Calculated properties

| formula | case | functional | remark | result |
|---|---|---|---|---|
| one Sn atom on a free-standing 1H-MoTe<sub>2</sub> monolayer with a top-bottom Te vacancy pair at the closest possible separation | - | r2SCAN+rVV10 | this method missed its lab check | binding energy (at its deepest site, against the free atom, positive if bound) 3.15 eV; energy relative to the free atom (at the transition state for passing through) -2.63 eV; energy relative to bulk Sn (at its deepest site) 0.24 eV; energy relative to bulk Sn (at the transition state for passing through) 0.76 eV; energy relative to an adatom on the pristine sheet (at its deepest site) -1.95 eV; energy relative to an adatom on the pristine sheet (at the transition state for passing through) -1.43 eV |
| O vacancy close to the Si(001)/SiO<sub>2</sub> interface | 0.0 Å into the Si from interface 1, total charge 0, reaction: Si-Si + HF → Si-F + H-Si | DFT-r2SCAN | one path at one site in one model; an end point may not be fully relaxed; more than one step, with one saddle converged; the path dips below its start; the path dips below its end; the reactants have a lower arrangement; only H's modes are counted; not checked against measurements | zero-point correction to the forward barrier (with hydrogen) -0.136 eV; zero-point correction to the forward barrier (with deuterium) -0.096 eV; zero-point correction to the reverse barrier (with hydrogen) -0.103 eV; zero-point correction to the reverse barrier (with deuterium) -0.073 eV; zero-point correction to the reaction energy (with hydrogen) -0.033 eV; zero-point correction to the reaction energy (with deuterium) -0.023 eV |
| an N dangling bond (backed by two Si and one Al) near the interface of Si3N4 on the polar faces of Al0.25Ga0.75N | 1.2 Å into the amorphous Si3N4 from interface 1, the metal face, (0001), of Al0.25Ga0.75N against Si3N4, total charge +1, reaction: N-H + H on an anion → bare N + H2 | HISS | one path at one site in one model; an end point may not be fully relaxed; the end is hardly a minimum; a lower spin state wasn't relaxed; not checked against measurements | reaction energy (final less initial state) 5.49 eV |
| fcc Rh Σ11 (113)[1-10] symmetric tilt grain boundary containing Mn solute | Γ = 1/0.84 atoms/nm² | DFT-r2SCAN | this method missed its lab check | segregation energy from a substitutional site in bulk Rh (negative if bound) (most stable site) -0.08 eV |
| amorphous indium gallium zinc oxide with an atomic ratio of In:Ga:Zn = 4:2:3 | Ga atom (neighbours O at 1.84, 1.85 and 1.85 Å; nearest metal Zn at 3.01 Å; 1.9 Å from the defect) with the most spin in its sphere at an O vacancy (charge +1; the missing O was bonded to 1 In, 1 Ga and 2 Zn; nearest metals Ga at 1.9 Å, Zn at 2.2 Å, Zn at 2.2 Å, In at 2.9 Å and Ga at 3.2 Å) | DFT-r2SCAN | not checked against measurements; a learned potential made the glass; this method's Ga and In couplings were 30 to 70% too small in two measured radicals; the isotropic part lacks core polarization; this form is never the stable one in HSE06 | isotropic ⁶⁹Ga hyperfine coupling 1271 MHz; principal ⁶⁹Ga hyperfine value (smallest in size) 1209 MHz; principal ⁶⁹Ga hyperfine value (middle in size) 1211 MHz; principal ⁶⁹Ga hyperfine value (largest in size) 1393 MHz |
| gas-phase dissociative electron attachment e⁻ + PdCp → Pd⁻ + Cp | - | r2SCAN-D4//ωB97X-D3(BJ) | not checked against measurements; a structure keeps a stray imaginary mode | thermochemical threshold energy at 0 K 1.34 eV |
| gaseous BH(OiPr) | name: hydrido(isopropoxo)boron | ωB97X-D3(BJ) | - | B-H distance (center to ligand) 1.206 Å; B-O distance 1.325 Å; H-B-O angle 122 degrees |
| aqueous [Ni(C6H4O2)2(H2O)2]²⁻ | octahedral, triplet, ligand bound by 4 phenolic O; ligand, in any protonation state: catecholate | B3LYP-D4/C-PCM with no outer waters | - | highest harmonic wavenumber 3830 cm-1 |
| wurtzite-type Zn<sub>0.67</sub>Mg<sub>0.33</sub>O with strontium substituted on 4.17% of the cation sites | cell and ions relaxed to zero stress, one Zn<sub>30</sub>Mg<sub>16</sub>Sr<sub>2</sub>O<sub>48</sub> SQS cell, single ferroelectric domain | DFT-r2SCAN | not checked against measurements | piezoelectric constant e33 1.44 C/m²; piezoelectric constant e31 -0.62 C/m²; piezoelectric constant e15 -0.46 C/m²; piezoelectric constant e31,f of a clamped film -1.44 C/m² |
| perovskite-type CaTiO<sub>3</sub> in which niobium replaces 1 of the titanium atoms and nitrogen replaces 1 of the oxygen atoms in 8 formula units | most stable configuration found, fully relaxed cell, P1 symmetry | r2SCAN+rVV10 | not checked against measurements | share of O in the valence band edge 0.49; share of N in the valence band edge 0.35; share of Nb in the valence band edge 0.10; share of Ti in the valence band edge 0.05; share of Ti in the conduction band edge 0.87; share of Nb in the conduction band edge 0.06 |
| H-capped Si(100)-(2×1) dimer surface, one H per dimer atom, after I substitution of 3.4 H per square nanometre | removal of one surface atom as SiI2(g), A = 1.18 nm² per surface cell | HSE06//r2SCAN+rVV10 | not checked against measurements; an upper bound | removal energy (at the easiest site found, with any ligands taken from the surface) 5.84 eV |
| OH-terminated amorphous Al<sub>2</sub>O<sub>3</sub> (7.2 OH nm⁻²) | reaction O-H* + SiMe2(nBu)(NMe2) → O-SiMe2(nBu)* + HNMe2 (SiMe2(nBu)(NMe2) = butyl(dimethylamino)dimethylsilane), supercell area 2.22 nm², p<sub>gas</sub> = 10 Pa | transition-state theory on optB88-vdW//r2SCAN+rVV10 | r2SCAN+rVV10 missed its lab check on sticking probabilities; a lower path may exist; one patch of a glass that a learned potential made; the slab has a lower form | log10 of the net rate per site in s⁻¹, ignoring competing reactions (150 °C) -0.1; log10 of the net rate per site in s⁻¹, ignoring competing reactions (250 °C) -0.5; log10 of the net rate per site in s⁻¹, ignoring competing reactions (350 °C) -1.2; log10 of the net rate per site in s⁻¹, ignoring competing reactions (450 °C) -1.7 |
| dissociation step *Al(CH<sub>3</sub>)<sub>2</sub>I → *Al(CH<sub>3</sub>)I + *CH<sub>3</sub> on the (111) facet of Cu | - | harmonic transition-state theory on rev-vdW-DF2 | this method missed its lab check on barriers | log10 of the forward rate constant in s⁻¹ (200 °C) 5.3; log10 of the forward rate constant in s⁻¹ (300 °C) 6.4; log10 of the forward rate constant in s⁻¹ (400 °C) 7.3; log10 of the reaction probability per collision from the gas (300 °C) 0.0 |
| methylated amorphous SiO<sub>2</sub> as a model for SiOCH, with 2.8 Si–CH<sub>3</sub> nm⁻² and 1.4 OH nm⁻² | reaction OH* + CF3COOH → O2CCF3* + H2O, supercell area 1.45 nm², p<sub>gas</sub> = 10 Pa | transition-state theory on r2SCAN+rVV10 | not checked against measurements; one patch of a glass that a learned potential made; the slab may have a lower form | Arrhenius activation energy of desorption of the gaseous product (250 °C) 0.28 eV; log10 of the prefactor of desorption of the gaseous product in s⁻¹ (250 °C) 14.8; log10 of the rate constant of desorption of the gaseous product in s⁻¹ (250 °C) 12.0 |
| SiH<sub>2</sub>Cl_ad → SiHCl_ad + H_ad on δ-Ni<sub>2</sub>Si (100) (Ni-terminated, axes b < a < c) | - | r2SCAN+rVV10//rev-vdW-DF2 | not checked against measurements | reaction energy (each species adsorbed separately) 0.35 eV |
| gaseous WBr5⁻ | triplet, anion of: tungsten pentabromide | r2SCAN-D4//ωB97X-D3(BJ) | the singlet is spin-contaminated, so the true gap is probably about twice this | electronic energy of the singlet relative to the triplet 0.33 eV |